{"formula": "Al₂NP", "sg": "P3m1, #156", "xc": "PBE", "remark": "without LO-TO splitting", "highest Γ-point phonon frequency [1/cm]": 627}
{"formula": "TiTaW2Co12", "sg": "Amm2", "xc": "PBEsol", "cell length a [Å]": 5.024, "lattice parameter b [Å]": 7.101, "unit-cell parameter c [Å]": 10.04, "density ρ [g/cm3]": 12.09, "mean nearest-neighbour distance [Å]": 2.489, "shortest Ti–neighbor distance in the first coordination shell [Å]": 2.496}
{"formula": "Ca2BiTaO6", "sg": "P4/mmm", "xc": "LDA", "N(E) within ~0.2 eV of EF [states/eV per atom]": 0.124}
{"formula": "antifluorite Mg2Sn", "sg": "Fm-3m", "case": "on the lattice of Mg2Pb", "xc": "HSE06", "remark": "doubtful: the gap is so narrow that the bands may be crossed or inverted", "calculated band-gap energy [eV]": 0.11, "experiment": "unstrained Mg2Sn (Fm-3m): band gap 0.22 eV (300 K, indirect)"}
{"formula": "ordered AlAs₀.₅Sb₀.₅", "sg": "R3m, #160", "xc": "PBEsol+D3(BJ)", "calculated min. direct gap [eV]": 0.568}
{"formula": "ordered Sn₀.₅Si₀.₅C", "sg": "Pmm2, #25", "case": "at the lattice parameters of GeSiC₂", "xc": "LDA", "N(E) within ~0.2 eV of EF [states/eV per atom]": 0.202, "average vF [10⁵ m/s]": 7.889}
{"formula": "MoSe₂", "case": "freestanding sheet, isotropic in-plane strain of +1%", "xc": "PBE", "ionization energy [eV]": 5.37}
{"formula": "Cu2GaAlO4", "sg": "P-3m1", "xc": "r2SCAN+rVV10", "CBM effective mass [m_e]": 0.57}